Simulation summary

| Crystal | System | Functional | Remark | net Mo deposition per ALD cycle at 300 °C [atoms/nm²] | net Mo deposition per ALD cycle at 400 °C [atoms/nm²] |
|---|---|---|---|---|---|
| thermal ALD of Mo on Mo(110) using MoO2Cl2 and CO | doses: 10 Pa for 2 s then 100 Pa for 10 s, with 5 s purges | a mean-field microkinetic model on optB88-vdW//rev-vdW-DF2 (worse than guessing on published processes) | this model missed its lab check; saturation is unsure, as dense layers rebuild the surface; no growth of Mo, with solid C favoured; that may be false, as this functional puts deposition too far uphill | 0.00 | 0.059 |